{"compound": "La4SnAs2Te", "space_group": "P2/m", "method": "r²SCAN+rVV10", "density of states at the Fermi level [per eV per atom]": 0.23}
{"compound": "η-Mo3Ni3C", "method": "r²SCAN", "Mo–C nearest-neighbor distance [Å]": 2.13, "Ni–Ni nearest-neighbor distance [Å]": 2.38}